Calculated properties

SiH2(NMe2)2 adsorbed on amorphous HfO2 with 6.7 OH per nm², coverage 0.84 per nm², intact by r2SCAN+rVV10 (remark: one small patch, and a learned potential made the glass) -> energy cost of deforming the surface to its adsorbed geometry 0.29 eV, adsorbate preparation energy 0.33 eV, interaction energy of adsorbate and substrate frozen in their adsorbed geometries -1.75 eV, nonlocal dispersion component of E_ads -0.71 eV
adsorbed SiH2I2 on Si(111):CH3 with every surface Si site bearing one CH3, adsorbed without dissociation, 0.87/nm² by r2SCAN+rVV10 -> energy cost of deforming the surface to its adsorbed geometry 0.00 eV, adsorbate preparation energy 0.00 eV, interaction energy of adsorbate and substrate frozen in their adsorbed geometries -0.35 eV, nonlocal dispersion component of E_ads -0.25 eV, ΔZPE_ads 0.01 eV, largest harmonic wavenumber of the adsorbed species 2261 cm⁻¹
CHF3 on hydroxylated α-quartz SiO2(0001) with 9.7 geminal (Q2) silanols per nm², adsorbed without dissociation, 0.70/nm² by r2SCAN+rVV10 -> energy cost of deforming the surface to its adsorbed geometry 0.01 eV, adsorbate preparation energy 0.00 eV, interaction energy of adsorbate and substrate frozen in their adsorbed geometries -0.29 eV, nonlocal dispersion component of E_ads -0.14 eV, ΔZPE_ads 0.02 eV, largest harmonic wavenumber of the adsorbed species 3127 cm⁻¹
InMe3 adsorbed on amorphous Al2O3 with 7.2 OH per nm², adsorbed without dissociation, 0.90/nm² by r2SCAN+rVV10 (remark: one small patch, and a learned potential made the glass; the surface is metastable, as it has a lower form; at best metastable, as a reacted form is lower in r2SCAN+rVV10; a bond of the surface opens) -> energy cost of deforming the surface to its adsorbed geometry 0.21 eV, adsorbate preparation energy 0.11 eV, interaction energy of adsorbate and substrate frozen in their adsorbed geometries -1.65 eV, nonlocal dispersion component of E_ads -0.38 eV
Al(NMe2)3 adsorbed on TiN(111), with a full layer of NH in the places of the next N, adsorbed without dissociation, 1.08/nm² by r2SCAN+rVV10 (remark: an idealized termination) -> energy cost of deforming the surface to its adsorbed geometry 1.20 eV, adsorbate preparation energy 1.66 eV, interaction energy of adsorbate and substrate frozen in their adsorbed geometries -3.97 eV, nonlocal dispersion component of E_ads -0.84 eV
TiF4 on the 0.25 ML fcc-O (2×2) precovered Ir(111) surface, adsorbed without dissociation, 0.98/nm² by r2SCAN+rVV10 (remark: partly dissociated, with a bond stretched by over 18%; a bond of the surface opens) -> energy cost of deforming the surface to its adsorbed geometry 1.95 eV, adsorbate preparation energy 3.18 eV, interaction energy of adsorbate and substrate frozen in their adsorbed geometries -5.98 eV, nonlocal dispersion component of E_ads -0.41 eV, ΔZPE_ads 0.03 eV, largest harmonic wavenumber of the adsorbed species 775 cm⁻¹
atomic N adsorbed on bare β-Si3N4(0001), coverage 0.67 per nm² by r2SCAN+rVV10 (remark: the surface is metastable, as it has a lower form) -> energy cost of deforming the surface to its adsorbed geometry 3.02 eV, interaction energy of adsorbate and substrate frozen in their adsorbed geometries -6.58 eV, nonlocal dispersion component of E_ads -0.10 eV, ΔZPE_ads 0.12 eV, largest harmonic wavenumber of the adsorbed species 1352 cm⁻¹
RuO4 adsorbed at the fluorinated (10-10) face of wurtzite ZnO, 11.9 F per square nanometre, adsorbed without dissociation, 0.75/nm² by r2SCAN+rVV10 (remark: the surface is metastable, as it has a lower form) -> energy cost of deforming the surface to its adsorbed geometry 0.49 eV, adsorbate preparation energy 0.09 eV, interaction energy of adsorbate and substrate frozen in their adsorbed geometries -1.31 eV, nonlocal dispersion component of E_ads -0.44 eV, ΔZPE_ads 0.03 eV, largest harmonic wavenumber of the adsorbed species 989 cm⁻¹
HBr adsorbed on bare CoSi2(111), ending in a Si-Co-Si trilayer, coverage 0.91 per nm², intact by r2SCAN+rVV10 (remark: at best metastable, as a reacted form is lower in r2SCAN+rVV10) -> energy cost of deforming the surface to its adsorbed geometry 0.00 eV, adsorbate preparation energy 0.01 eV, interaction energy of adsorbate and substrate frozen in their adsorbed geometries -0.24 eV, nonlocal dispersion component of E_ads -0.12 eV, ΔZPE_ads 0.01 eV, largest harmonic wavenumber of the adsorbed species 2291 cm⁻¹